Calculated properties

V-substituted 3C-SiC (F-43m) at a doping level of 1.5×10²¹ atoms/cm³ (3.12% of C lattice positions), periodic array of neutral dopants, at the undoped r2SCAN lattice, a competing form, site symmetry -43m; DFT-r2SCAN (remark: not checked against measurements); energy referenced to the most stable defect geometry with local symmetry 3m: 2.63 eV; ⟨dNN⟩ around V: 2.229 Å; off-site displacement of the vanadium atom: 0.00 Å; mag. moment/dopant: 0.85 Bohr magnetons